{"compound": "amorphous indium gallium oxide with an atomic In:Ga ratio of 1:1", "system": "O atom (bonded to 3 In and 1 Ga; 3.04 Å from the defect) at interstitial H (charge -1; as H on metal; nearest metals In at 1.9 Å, In at 2.3 Å, In at 2.7 Å, In at 3.2 Å and Ga at 3.4 Å)", "method": "HSE06 on r2SCAN geometries", "remark": "such values missed their lab check; a learned potential made the glass; usually not the lowest form at this charge", "quadrupole coupling C_Q of ¹⁷O [MHz]": 1.63}
{"compound": "rebonded SB step model of otherwise clean Si(001)-(2 × 1)", "system": "reaction H* + H* → H2(g) (recombinative desorption) at the two atoms of the upper terrace's last dimer (Si-H and Ge-H), 4.73 nm² cell", "method": "HSE06-D3(BJ)//r2SCAN+rVV10", "remark": "not checked against measurements; its electronic state is in doubt; other bonds change too; the steps were kept buckled, though a level form with spins is lower in some methods", "reaction energy (to the separated products) [eV]": 1.59}
{"compound": "bcc Mo symmetric tilt Σ9 (221)/[1-10] GB with W solute", "system": "one solute atom per 0.89 nm²", "method": "r2SCAN meta-GGA", "remark": "not checked against measurements", "free-surface segregation energy from a substitutional site in bulk Mo (negative if bound) (solute at its most stable site on either fracture surface) [eV]": 0.01}
{"compound": "gaseous V(SH)2", "system": "name: bis(sulfanyl)vanadium", "method": "ωB97M-V without VV10//ωB97X-D3(BJ)", "remark": "not checked against measurements", "mean static electronic polarizability [Å³]": 12.1}